Computed values

AuBi₂K₂Rb₃ (#166) by r²SCAN+rVV10 => computed direct band gap with SOC 0.68 eV
AsGeTe₃ (#162) by r²SCAN+rVV10 => computed direct band gap with SOC 0.38 eV
H₉NaRbRe (#62) by DFT (r2SCAN) => computed direct band gap with SOC 5.68 eV
Hf₂InPd₂Sb (#122) by DFT (r2SCAN) => computed direct band gap with SOC 0.46 eV
F₂N₂Sn (#8) by r²SCAN+rVV10 => computed direct band gap with SOC 3.81 eV
NbO₆Ra₂Rh (#225) by DFT (r2SCAN) => computed direct band gap with SOC 1.17 eV
K₃PaTe₄ (#65) by r²SCAN+rVV10 => computed direct band gap with SOC 0.82 eV
F₂I₄Rb₂Ti (#12) by r²SCAN+rVV10 => computed direct band gap with SOC 1.04 eV
F₇Hg₃Tl (#12) by DFT (r2SCAN) => computed direct band gap with SOC 2.48 eV
B₂ClLuO₆Ra₂ (#11) by DFT (r2SCAN) => computed direct band gap with SOC 4.58 eV
Na2Ga2TeSe3 (C2) by r²SCAN+rVV10 => computed direct band gap with SOC 2.21 eV
Li3Mg5GeSb3 (R3m) by DFT (r2SCAN) => computed direct band gap with SOC 1.47 eV
Ga₂Rb₂Sb₂Se (#12) by r²SCAN+rVV10 => computed direct band gap with SOC 0.48 eV
Br₄HgLi₂ (#82) by r²SCAN+rVV10 => computed direct band gap with SOC 2.68 eV
Rb2Ba2UO6 (C2/m) by DFT (r2SCAN) => computed direct band gap with SOC 2.22 eV
ordered SnTe₀.₂₅S₀.₇₅ (#31) by r²SCAN+rVV10 => computed direct band gap with SOC 0.44 eV
In₂Rb₃Sb₃ (#63) by r²SCAN+rVV10 => computed direct band gap with SOC 0.17 eV
AlS₃Tl₃ (#14) by r²SCAN+rVV10 => computed direct band gap with SOC 1.75 eV
CdCl₄NaTl (#11) by r²SCAN+rVV10 => computed direct band gap with SOC 3.99 eV
O₄PRbSn (#11) by DFT (r2SCAN) => computed direct band gap with SOC 4.11 eV
KSbTe₃Zn (#11) by r²SCAN+rVV10 => computed direct band gap with SOC 1.38 eV
Br₆Hg₂NaRb (#148) by r²SCAN+rVV10 => computed direct band gap with SOC 2.46 eV
TlAgMg2F6 (Fm-3m) by DFT (r2SCAN) => computed direct band gap with SOC 4.23 eV
KTlHg2F8 (P2/m) by DFT (r2SCAN) => computed direct band gap with SOC 2.34 eV